MgZnO2 (Pmc21) with Sb on 6.25% of the Mg sites (1.3×10²¹ cm⁻³), ordered alloy, periodic array of neutral dopants, at the undoped r2SCAN lattice, site symmetry m, no spin-orbit coupling
functional: TASK on r2SCAN geometries
remark: not checked against measurements; another form is close in energy, and other methods may prefer it; one dopant per cell can't show mixed charge states
number of free electrons donated by each dopant atom: 1

zinc-blende GaAs in F-43m, N on As's site next to Si on Ga's site, charge 0, spin 1/2, about Cs symmetry
functional: r2SCAN on HSE06 geometries
remark: this charge is never the stable one; probably depends on the cell's size
total net spin on arsenic atoms: 0.38 electrons
total net spin on gallium atoms: 0.45 electrons
total net spin on nitrogen atoms: 0.07 electrons
total net spin on silicon atoms: 0.10 electrons

Ta substituting for Si at the (113) twin boundary in C54 TiSi2, one solute atom per 0.72 nm², with a the shortest axis and c the longest
functional: GGA-PBEsol
remark: not checked against measurements; the fracture surfaces are metastable
change in ideal work of separation per segregant atom, Rice-Wang thermodynamic model, segregant remaining at its as-fractured site (negative if embrittling): 1.04 eV

single Au adatom at a close-packed step on Au(100)
functional: RPBE
remark: the same calculation in r2SCAN+rVV10 missed its lab check on barriers
terrace migration energy for hopping, upper terrace: 0.476 eV
ledge diffusion barrier, hopping at the foot of the step: 0.332 eV
barrier for adatom descent by rolling over the step edge, from the upper-edge site: 0.509 eV
ES barrier for descent by hopping, E_saddle(step) − E_saddle(terrace): 0.002 eV
step-descent barrier by exchange, from the upper step edge: 0.478 eV
Ehrlich-Schwoebel (ES) barrier, exchange mechanism, as descent saddle minus terrace saddle: -0.028 eV

amorphous InGaO_x (In/Ga = 1/2), 48 Ga atoms, quenched structure 8, no defects
functional: HSE06 on r2SCAN geometries
remark: such values missed their lab check; a learned potential made the glass
average magnitude of the ⁷¹Ga quadrupole coupling constant C_Q over all Ga atoms: 17.5 MHz
⁷¹Ga QCC C_Q (mean magnitude over the 31 atoms with oxygen coordination number 4): 16.8 MHz
⁷¹Ga QCC C_Q (mean magnitude over the 15 atoms with oxygen coordination number 5): 19.5 MHz

TaCl5 adsorbed on an amorphous HfO2 surface carrying 6.7 F per nm², molecular adsorbate, areal density 0.84 nm⁻²
functional: r2SCAN+rVV10
remark: one small patch, and a learned potential made the glass; the surface is metastable, as it has a lower form
surface deformation energy: 0.78 eV
adsorbate deformation energy: 0.72 eV
adsorbate-surface interaction energy relative to the deformed fragments: -3.51 eV
E_c^nl contribution to E_ads: -0.61 eV
adsorption-induced change in zero-point energy: 0.03 eV
largest harmonic wavenumber of the adsorbed species: 462 cm⁻¹

Mg substituting for Al at the coincidence interface of Al-terminated θ-CuAl2(001) with two sheets of graphene, interfacial area of 1.08 nm² per solute, 3:20 surface-cell matching, rotated 15°, strains of 3.5% and -0.4% applied to the graphene
functional: r2SCAN+rVV10
remark: the same calculation in r2SCAN missed its lab check; an idealized interface, with no sites tried inside the graphene
effect of solute on work of separation, per solute atom, Rice-Wang (positive = cohesion-enhancing, negative = embrittling), CuAl2-side fracture surface carrying the solute: 0.00 eV
solute-induced change in the work of separation per unit area, with the solute left on the CuAl2 fracture surface: 0.00 J/m²

La- and H-doped o-Hf0.5Zr0.5O2 (Pca2₁), La on 6.25% of cation sites and H on 3.12% of anion sites, zero pressure, single Hf15Zr15La2O62H2 SQS realization, uniform (no nucleation or domain walls) switching via Pbcm with through-plane O displacement past the cations
functional: HSE06 on r2SCAN+rVV10 geometries
remark: not checked against measurements
barrier height for polarization switching: 167.5 meV per formula unit

Si2N2O in Cmc21, Al on Si's site next to P on Si's site, charge -1, spin 1/2, about C1 symmetry, nucleus: O with 1 P at 1.61 Å and 1 Al at 1.78 Å, 1.61 Å from the atom with the most spin
functional: HSE
remark: this charge is never the stable one
¹⁷O A_iso: -84.2 MHz
A_dip(¹⁷O) (A∥ = A_iso + 2A_dip): -32.5 MHz
¹⁷O NQCC: -4.85 MHz
asymmetry parameter η: 0.59
Voronoi spin population of the atom: 0.186 electrons
s-projected spin magnetization within the atom's PAW sphere: 0.010 electrons

hexagonal La2O3, Sn dopant on a La site (SnLa), N↑ − N↓ equivalent to 0 μB at q = +1 and 1 μB at q = 0, higher-lying local minimum at q = +1
functional: DD-r2SCAN + one-dimensional multiphonon theory with HSE06 coupling
remark: one charge is never the lowest (negative U); from an extrapolated curve; other routes probably dominate; such values missed their lab check badly, and real capture can be far faster
σ_n(T = 300 K) for direct multiphonon capture of an electron at a defect of charge +1: 2.2e-19 cm²

ZnInGaO4 in R3m, No. 160, interstitial Al (Al(i)), ordered host, defect charge +3, defect density 1E20/cm³, carrier scattering of phonons omitted, direction-averaged
functional: PBEsol (partly with r2SCAN force constants) + T-matrix and Boltzmann transport
remark: the same calculation in r2SCAN missed its lab check on dopants that give free carriers; the defect's scattering is probably a little low; the real, disordered material conducts heat much less well; probably a little high, from the phonon mesh
relative decrease in lattice thermal conductivity κ_L at 300 K: 38 %
extra thermal resistivity at T = 300 K: 27 m K/kW

Co in P6_3/mmc, No. 194, S(i) migration, FM
functional: PBEsol on rescaled RPBE geometries
remark: not checked against measurements
diffusion barrier in the (001) plane without zero-point correction: 0.54 eV
ZPE-corrected migration energy for diffusion in the (001) plane, ZPE from RPBE: 0.52 eV

α-cristobalite SiO2(101) with a single-silanol density of 4.9 nm⁻², loss peak (mostly the O-H stretch of weakly hydrogen-bonded OH bonded to Si; the higher in wavenumber of 2 such) in the infrared difference spectrum (after less before, reacting groups only, field normal to the surface, 20 cm-1 line width) of the step O-H* + Si(nPr)(OMe)3 → O-Si(OMe)3* + C3H8, simulation cell of 1.6 nm²
functional: r2SCAN+rVV10
remark: not checked against measurements; the product may have lower forms
loss of infrared intensity per cell, expressed as that of a single line of equal height: 7.2 km/mol

diffusive transport of platinum in the bulk of rhodium
functional: r²SCAN
remark: this method missed its lab check
substitutional platinum energy relative to the most stable platinum state there: 0.00 eV
energy of the Pt_Rh–V_Rh pair relative to the most stable Pt state there: 1.69 eV

elementary step CHCHCC(O)CH2CH2CC* + O* → CCHCC(O)CH2CH2CC* + OH* on Ir(100)
functional: optB88-vdW//rev-vdW-DF2
remark: the same calculation in rev-vdW-DF2 missed its lab check
E_TS − E_IS, with the reactants adsorbed separately as the initial state: 1.02 eV

amorphous InZnO_x (In/Zn = 1/5), O atom (bonded to 1 In and 3 Zn at 1.98 to 2.13 Å) (the higher in coupling of 2 such), quenched structure 6, no defects
functional: HSE06 on r2SCAN geometries
remark: such values missed their lab check; a learned potential made the glass
¹⁷O quadrupolar coupling constant C_Q: 3.38 MHz

a shorted capacitor of tetragonal (P4mm) PbZr0.5Ti0.5O3 (001) between Ni(001) electrodes, 16 cation planes thick, ending in (Zr,Ti)O2 below and PbO above, ordered alloy, fcc Ni strained to fit the film, single domain, polarized away from the top interface
functional: LDA on r2SCAN+rVV10 geometries
remark: the same calculation in HSE06 missed its lab check; an interface reacted; carriers spilled into the film in r2SCAN+rVV10, so barriers and fields reflect a pinned band edge, not the interface
electron Schottky barrier height with polarization pointing away from the interface: 0.94 eV
Φ_n (P pointing toward the interface): -0.22 eV
Φ_p (P pointing away from the interface): 1.41 eV
hole barrier Φ_h at the interface with positive bound polarization charge: 2.57 eV

Mg3CdTe4 in P-43m, Ga on Mg's site, an ordered alloy, with the pure elements as reservoirs
functional: HSE
remark: not checked against measurements
midgap formation energy: 1.45 eV
preferred defect charge q with the electron chemical potential at mid-gap: 1 e
E_f(q = +1, E_F = E_VBM): 0.07 eV
E_f(q = 0, E_F = E_VBM): 2.21 eV
E_f(q = -1, E_F = E_VBM): 4.37 eV

gaseous Al2(C6H14NO)2(tBu)4 (C6H14NO has SMILES CC(C)(C)NCC[O-]), from the crystal with space group P21/c, Z = 2 per primitive cell, hypothetical packing taken from the Ga analogue
functional: rev-vdW-DF2
permanent electric dipole moment (μ): 0.17 D
mean bond length ⟨d(Al–O)⟩: 1.881 Å
mean bond length ⟨d(Al–C)⟩: 2.024 Å

AlI3 adsorbed on Al/Ni-terminated NiAl(110) precovered with 3.0 (EtCp) per nm², A = 1.64 nm²
functional: rev-vdW-DF2
remark: an adsorbed state may be short-lived; it may split as it lands
d_max(Al-I) within the adsorbate: 2.58 Å

rock-salt MgO, Al–vacancy defect pair (AlMg–VMg), charge 0, spin 1/2, about Cs symmetry, nucleus: O with 6 Mg at 2.08 to 2.14 Å, 2.94 Å from the atom with the most spin, mean of 2 alike
functional: r2SCAN on HSE06 geometries
remark: HSE06, which gave the structure, may spread the hole too far; its structure isn't quite that of the measured centre
¹⁷O NQCC: -0.59 MHz
Voronoi spin population of the atom: 0.030 electrons

amorphous-phase LaAlO3, one He atom, at one cell's bottleneck, in a ring of 3 Al, 1 La and 4 O atoms, centred 2.04 Å from the nearest atom of the undisturbed glass, closest contact He to O 2.20 Å
functional: PBE0-D3(BJ) on r2SCAN+rVV10 geometries
remark: not checked against measurements; a learned potential made the glass
bottleneck energy of the easiest permeation path through the glass, relative to the permeant in vacuum: 1.07 eV

TaP in I41md, free-standing 1.14 nm thick (001) film, 8 atomic layers, unlike faces with the top one Ta-terminated, with 9 F atoms/nm² adsorbed in an ordered layer on the top face, 300 K, current along the more conductive in-plane <100> axis
functional: RPBE on rescaled r2SCAN geometries
remark: not checked against measurements
ballistic Landauer conductance per width: 6.92 G₀/nm
area-normalized ballistic conductance: 0.467 ×10¹⁵ S/m²
per-area ballistic conductance ratio (G/A)/(G/A)_bulk: 9.26
conductivity ratio σ/σ_bulk assuming equal, constant relaxation times: 8.10

W on Si's site near the interface of pseudomorphic Si0.75Ge0.25 on Si(001), 2.1 Å from interface 1 on the Si0.75Ge0.25 side, site with 4 Si neighbors
functional: HISS
remark: one site in one model
0/-1 trap level above the Si0.75Ge0.25 valence band edge: 1.11 eV

clean Cu(111) surface after addition of 6.1 H/nm², recoil ejection of CuH from the surface, outward-normal kick to the whole CuH group incl. shared ligands, 9 Cu-Cu, 1 Cu-H and 2 H-Cu bonds to the surface, Cu 0.94 Å below the highest atom, 0.66 nm² cell, 0 K
functional: r2SCAN molecular dynamics
remark: not checked against measurements
outward E_kin of Cu after escape (estimate for 5.365 eV recoil): 0.04 eV
outward E_kin of Cu after escape (estimate for 5.66 eV recoil): 0.29 eV
estimated outward translational kinetic energy of emitted CuH far from the surface, given a recoil of 5.971 eV: 0.46 eV
estimated outward translational kinetic energy of emitted CuH far from the surface, given a recoil of 7.308 eV: 1.75 eV

RhAl in Pm-3m, No. 221, Sc impurity, chemical-potential range limited by precipitation of the pure elements or by vacancies forming spontaneously, without other compounds as competing phases
functional: PBEsol on r2SCAN geometries
remark: the same calculation in r2SCAN missed its lab check
equilibrium E_a for Al-vacancy-assisted diffusion from the ground-state site, Rh-rich: 2.24 eV
activation energy for Al-vacancy-mediated diffusion at equilibrium under Al-rich conditions, referenced to the most stable site: 4.18 eV

wurtzite AlN in P63mc, Ir on Al's site, net spin 2 μB at charge -2 and 1 μB at charge -3, in a metastable form at charge -3
functional: HISS
remark: such values missed their lab check
Franck–Condon shift d_FC in charge state -2, from the geometry of charge state -3: 0.91 eV
Huang–Rhys factor in charge state -2, starting from the geometry of charge state -3: 35
effective harmonic phonon energy of the q = -2 potential energy curve in the -2/-3 configuration coordinate diagram: 21 meV
Franck–Condon shift d_FC in charge state -3, from the geometry of charge state -2: 0.82 eV
Huang–Rhys factor in charge state -3, starting from the geometry of charge state -2: 29
effective harmonic phonon energy of the q = -3 potential energy curve in the -2/-3 configuration coordinate diagram: 22 meV

CHCHC* → CHC* + CH* on HfSi(210) (Si-term., b < c < a)
functional: harmonic transition-state theory on r2SCAN+rVV10//rev-vdW-DF2
remark: the same calculation in rev-vdW-DF2 missed its lab check on barriers
log10(k_1/s⁻¹), forward step, T = 200 °C: -4.2
log10(k_1/s⁻¹), forward step, T = 300 °C: -1.1
log10(k_1/s⁻¹), forward step, T = 400 °C: 1.2
log10 of the backward rate constant in site⁻¹ s⁻¹ at 300 °C and unit coverages: 3.3

baddeleyite (ZrO2), Si–Ta defect pair (SiZr–TaZr), charge state +1, C1 symmetry
functional: RPBE at r2SCAN's lattice
average distance between the defect Si atom and 3 neighboring O atoms: 1.673 Å

amorphous In-Ga-Zn oxide (In:Ga:Zn = 1:1:4), H atom (neighbours Zn at 1.58 Å (which has 3 O), Zn at 1.70 Å (4 O); nearest O at 2.24 and 2.53 Å) at an O vacancy with one H 4.2 Å away (charge -1; as H on metal; the missing O was bonded to 4 Zn; the metals nearest to the vacant site are Zn at 1.5 Å, Zn at 1.7 Å, In at 2.1 Å, Zn at 2.7 Å and Zn at 3.3 Å)
functional: r²SCAN
remark: such values missed their lab check, which had only other elements; a learned potential made the glass; it may ionize in a larger cell; metals trap two of the electrons, and in HSE06 such forms are almost never as stable as charge +1
C_Q (e²qQ/h) of ²H: 0.068 MHz
electric field gradient asymmetry parameter: 0.53

Al3Nb in I4/mmm, No. 139, off-center substitutional H at the Al site, Al on 4d in the ideal crystal, tetragonal D0_22 polymorph
functional: r²SCAN
remark: another form may be the real one; another form has nearly the same energy
Ω_rel (supercell size: 256 sites): -2.7 Å³
shortest defect–Al distance: 2.09 Å
Bader charge of the H defect atom: -0.63 e

CH3CH(CH3)OH adsorbed on Ru(0001) precovered with 1.3 dmbd per nm², 1.59 nm² cell, dmbd: 2,3-dimethylbutadiene
functional: r2SCAN+rVV10//rev-vdW-DF2
remark: the same calculation in rev-vdW-DF2 missed its lab check on clean surfaces
adsorption energy E_ads (negative = bound): -0.96 eV